{"compound": "bcc W Σ5 (210)[001] symmetrical tilt grain boundary containing Ta", "system": "1.11 at/nm² of solute", "method": "r²SCAN", "remark": "this method missed its lab check", "segregation energy at the most stable site, relative to the most stable site in bulk W (negative = bound) [eV]": -0.34}
{"compound": "β-Ga2O3 (C2/m) with As on 8.33% of the Ga sites (3.2×10²¹ cm⁻³)", "system": "periodic array of neutral dopants, site beside 6 O, at the undoped r2SCAN lattice, site symmetry m, no spin-orbit coupling", "method": "HSE06 on r2SCAN geometries", "remark": "not checked against measurements", "theoretical mean energy of the As s in-gap level relative to the valence band maximum [eV]": 2.08, "theoretical bottom of the As s level in the gap, above the valence band edge [eV]": 1.86, "theoretical top of the in-gap As s band above the valence band maximum [eV]": 2.22, "percentage occupation of the As s level in the gap [%]": 100, "As share of the in-gap As s level [%]": 31}
{"compound": "amorphous ZrO₂ network", "system": "reaction Zr-O + HBr → Zr-Br + H-O of one molecule with one Zr-O bond, for one representative 2.18 Å Zr–O bond, attacked Zr coordinated by 7 O, leaving O by 3 Zr, at 102° and 103° to the breaking bond", "method": "PBE0-D3(BJ) on r2SCAN+rVV10 geometries", "remark": "a learned potential made the glass", "theoretical zone-centre energy gap of the cell prior to the molecule's arrival [eV]": 5.95, "theoretical supercell band gap at Γ with the unreacted molecule nearby [eV]": 5.77}
{"compound": "freestanding (111)-oriented Hf₀.₅Zr₀.₅O₂ thin film 6 cation layers thick, cut from the ferroelectric orthorhombic Pca2_1 phase", "system": "polar axis c, Hf and Zr in alternate planes, with 1 × (OH⁻ added on the positive face and H⁺ added on the negative face), doped with 2 Y for Hf and 1 O vacancy per 45 Å² cell, dopants in the outermost cation layer at the polarization's negative face", "method": "r2SCAN+rVV10", "remark": "not checked against measurements; includes a lasting rearrangement of the host; sensitive to the arrangement of H", "change in the vacuum level difference across the slab relative to the undoped slab (positively polarised face minus negatively polarised face) [eV]": 0.91}